Computed values

Calculations on BaGe$_{7}$P$_{10}$ in P1 with DFT (r2SCAN) yield a theoretical band gap of 0.94 eV.
With EV93, we obtain for Pd$_{4}$CoNi$_{4}$ in I4/mmm a theoretical band gap of 0.00 eV.